Computed values

Calculations on Ti6ZnBi (space group Pm-3) with r²SCAN yield a bulk modulus of 103 GPa.
Calculations on hexagonal SmPtAs (space group P63/mmc) with r²SCAN yield a bulk modulus of 120 GPa.